DFT results

Crystal, Symmetry, System, Functional, Result
In3GaAs3Sb, Amm2, in the In3GaP3Sb lattice, MACE-MPA-0 (machine-learned potential), bulk elastic modulus 73 GPa
CdZn5S5Se, P3m1, -, vdW-DF3-opt2, directionally averaged hole effective mass (harmonic mean) 0.400 mₑ